[PBEsol on r²SCAN geometries] amorphous HfO2 capacitor with TiN(111) electrodes and 5.2 excess O atoms per nm², mean line of the regular N atoms inside the electrode in a stack (remark: one small model of the interface; the stack has a lower, rebuilt form): standard deviation over atoms of the initial-state N 1s shift = 0.02 eV